Compound; Space group; Case; Theory; Result; measured
NaTlF2; Cmcm; no spin; DFT-r2SCAN; "calculated density 4.73 g/cm³; cohesive energy 3.52 eV/atom"; -
Ba4Na3KB24Se4; C2; -; DFT-r2SCAN; "calculated density 3.81 g/cm³; decomposition energy ΔEd (compound minus competing phases) 33 meV per atom; cohesive energy 5.39 eV/atom"; -
PbTc2Mo7; Cmcm; -; DFT-PBEsol; "calculated density 10.92 g/cm³; decomposition energy ΔEd (compound minus competing phases) 69 meV per atom; total DOS at the Fermi energy 0.61 per eV per atom"; -
Tl2WO6; P321; -; DFT-r2SCAN; "calculated density 9.53 g/cm³; decomposition energy ΔEd (compound minus competing phases) 34 meV per atom; cohesive energy 4.67 eV/atom"; -
PbSi2O5; Pnma; -; DFT-r2SCAN; "calculated density 4.52 g/cm³; decomposition energy ΔEd (compound minus competing phases) 58 meV per atom; cohesive energy 5.85 eV/atom"; -
MoMnN2; P63/mmc; -; DFT-r2SCAN; "calculated density 7.44 g/cm³; decomposition energy ΔEd (compound minus competing phases) -56 meV per atom; cohesive energy 5.25 eV/atom"; -
gamma-TeO2; -; -; DFT-r2SCAN; "calculated density 5.58 g/cm³; decomposition energy ΔEd (compound minus competing phases) -64 meV per atom; cohesive energy 3.71 eV/atom"; "TeO2 (P41212): cohesive energy 3.57 eV per atom (heats of formation); TeO2 (tetragonal, P41212): density 5.99 g/cm³ (298 K, X-ray density)"
Sr2KNF2; P-3m1; -; DFT-r2SCAN; "calculated density 3.91 g/cm³; decomposition energy ΔEd (compound minus competing phases) 6 meV per atom; cohesive energy 4.19 eV/atom"; -
Zn5Sr4Na2Si5; R3m; -; r2SCAN+rVV10; "calculated density 3.92 g/cm³; decomposition energy ΔEd (compound minus competing phases) 7 meV per atom; cohesive energy 3.07 eV/atom; total DOS at the Fermi energy 0.16 per eV per atom"; -
Sr2SF2; P-3m1; -; r2SCAN+rVV10; "calculated density 3.99 g/cm³; decomposition energy ΔEd (compound minus competing phases) 28 meV per atom; cohesive energy 5.29 eV/atom"; -
YHf2Ta6N10; Pm; -; DFT-r2SCAN; "calculated density 12.41 g/cm³; decomposition energy ΔEd (compound minus competing phases) 143 meV per atom; cohesive energy 7.35 eV/atom; total DOS at the Fermi energy 0.12 per eV per atom"; -
Tl23Cu8RuBr48; P-1; -; r2SCAN+U+rVV10; "calculated density 6.50 g/cm³; decomposition energy ΔEd (compound minus competing phases) 22 meV per atom; total DOS at the Fermi energy 0.12 per eV per atom"; -
AuBa2O3; C2/m; -; r2SCAN+rVV10; "calculated density 7.82 g/cm³; decomposition energy ΔEd (compound minus competing phases) 26 meV per atom; cohesive energy 4.93 eV/atom"; -
Zr5Sc2GeSe14; P-1; -; DFT-r2SCAN; "calculated density 4.90 g/cm³; decomposition energy ΔEd (compound minus competing phases) 29 meV per atom; cohesive energy 4.96 eV/atom"; -
Mg3Sc2N4; P-3m1; -; DFT-r2SCAN; "calculated density 3.38 g/cm³; decomposition energy ΔEd (compound minus competing phases) 274 meV per atom; cohesive energy 4.80 eV/atom"; -
Zr3CsN4; P63/mmc; -; r2SCAN+rVV10; "calculated density 6.59 g/cm³; decomposition energy ΔEd (compound minus competing phases) 25 meV per atom; cohesive energy 6.36 eV/atom; total DOS at the Fermi energy 0.19 per eV per atom"; -